compound	space group	case	theory	remark	result
R3m InGaZnO4 with 25% of the Zn atoms replaced by Sb (3.1×10²¹ cm⁻³)	-	crystal with Ga and Zn in separate layers, neutral periodic doping, lattice not relaxed after doping (undoped r2SCAN), site symmetry 1, without SOC	r²SCAN	not checked against measurements; the host is distorted throughout the cell; another form is close in energy, and other methods may prefer it; the valence band edge is ill-defined	shift on doping of the fourth-lowest level into which the valence band edge splits 0.389 eV; spectral weight of the fourth-lowest level into which the valence band edge splits 8 %
α-cristobalite SiO2(101) surface with a single-silanol density of 4.9 nm⁻²	-	reaction O-H* + FeCp2 → O-Fe(C5H5)* + CpH (first ligand exchange), in-plane supercell area 1.63 nm²	r2SCAN+rVV10	this method missed its lab check on barriers; a higher saddle may lie on the way; a spin crossing wasn't calculated; a structure isn't fully relaxed; its electronic state is in doubt; the path was followed in a higher electronic state	forward reaction barrier from the adsorbed state 2.22 eV; ETS relative to separated reactants 1.48 eV; reverse barrier from the adsorbed products 1.00 eV; overall energy barrier including desorption (largest rise from any state to a later one) 2.22 eV
bare bixbyite Y2O3(111) surface	-	ligand transfer O* + COF2 → O-COF* + F*, which hands F to a top Y atom (originally bonded to 5 O), 1.94 nm² slab cell	rev-vdW-DF2//r2SCAN+rVV10	not checked against measurements; a higher saddle may lie on the way; the saddle covers only a later part of the step; the saddle covers only part of the step	activation barrier in the reverse direction 1.34 eV
sigma-5 (310)[001] symmetric tilt grain boundary in fcc Al with Ga impurity	-	area per solute atom of 1.01 nm²	r²SCAN	not checked against measurements	E_seg^FS (substitutional site in bulk Al → as-cleaved surface site, negative = bound) -0.55 eV
short-circuited metal-insulator-metal stack of Ir(110), tetragonal P42/nmc ZrO2(100) and Ir(110)	-	single-domain abrupt model, 8 cation planes, clamped to the polar phase's lattice, pseudocubic indices, fourfold axis in-plane along the polar phase's long axis, fcc Ir strained to the film	r2SCAN+rVV10	not checked against measurements	energy relative to the same capacitor with the film in the polar phase 40 meV per formula unit; interface and electrostatic-field part of the energy difference from the polar capacitor 0.06 J/m2
Co(iPr-dad)2 adsorbed on Si-terminated CoSi2(111) precovered with 2.0 N(CH3)2 per nm²	-	1.49 nm² cell, iPr-dad: 1,4-diisopropyl-1,4-diazabutadiene	rev-vdW-DF2	-	adsorbate net charge from Bader charge analysis 0.07 e; ΔΦ_ads -0.37 eV; highest harmonic wavenumber of the adsorbate 3093 cm⁻¹
reactant complex of the gas-phase protolysis Rh(EtCp)(cod) + HCOOH → Rh(HCOO)(cod) + EtCpH	-	singlet; EtCpH: 1-ethylcyclopentadiene, cod: 1,5-cyclooctadiene	ωB97M-V//ωB97X-D3(BJ)	not checked against measurements	ΔH(298 K) relative to separated reactants -35.0 kJ/mol
beta-Ga2O3	C2/m	Ge on Ga's site next to N on O's site, charge +1, spin 1/2, on the Ga site with 4 O at a mean 1.84 Å and the O site with 3 Ga at a mean 1.87 Å, about C1 symmetry, nucleus: Ga with 4 O at 1.83 to 1.86 Å, 3.42 Å from the atom with the most spin	PBEsol on HSE06 geometries	the sign means little, as η is near 1	CQ(⁶⁹Ga) -16.2 MHz
reaction Mo((CH3)3CN)2(N(CH3)2)2(g) + 8/3 SiH3Cl(g) → MoSi2(s) + 2/3 SiCl4(g) + 2 CH3C(CH2)CH3(g) + 2 CH3NCH2(g) + 6 H2(g) + N2(g)	-	-	rev-vdW-DF2	this method missed its lab check, putting depositions too far uphill	electronic energy of reaction 2.07 eV; ΔG_rxn (200 °C, each gas at 1 bar) -3.77 eV; ΔG_rxn (300 °C, each gas at 1 bar) -4.80 eV; ΔG_rxn (400 °C, each gas at 1 bar) -5.84 eV
third transition state in the aqueous cleavage of the Si-Si bond of SiH2-Si on an edge of a ten-atom cage cut from silicon and capped with H, as on a (100) face (a cluster model of silicon) by HF2⁻ with NH4⁺	-	3 further explicit waters, etchant at 1 mol/L, its parts already together, associative path; at this point: H transfer	ωB97M-V/SMD//B3LYP-D4	-	Si(central)–Si(leaving) Wiberg index 0.05; charge of the central Si in Knizia's intrinsic atomic orbital scheme 0.89 e; net atomic charge of the leaving Si from IAO population analysis -0.18 e
gallium(III) nitride	-	Mn–Cd defect pair (Mn_Ga–Cd_Ga), charge -1, spin 2, about Cs symmetry, nucleus: Cd with 4 N at 2.17 to 2.22 Å, part of the defect, 3.1 Å from the atom with the most spin	HSE06	the isotropic part lacks core polarization	isotropic hyperfine parameter a(¹¹¹Cd) -14.3 MHz; ¹¹¹Cd dipolar hyperfine constant A_dip (A∥ = A_iso + 2A_dip) 0.37 MHz
SiH2I adsorbed on Si-terminated PtSi(011) (axes b < a < c) precovered with 4.4 PF3 per nm²	-	1.58 nm² cell	RPBE//rev-vdW-DF2	the same calculation in rev-vdW-DF2 missed its lab check on clean surfaces; the surface itself rearranges; the layer rearranges into a higher form than its reference, and a lower one may exist; an adsorbed state may be short-lived; the layer has a lower arrangement that the search missed; the search may have missed a lower arrangement of the layer	formation energy relative to SiH4(g), HI(g) and H2(g) -0.03 eV; coverage-induced change in adsorption energy from the clean surface (positive if weaker) 1.19 eV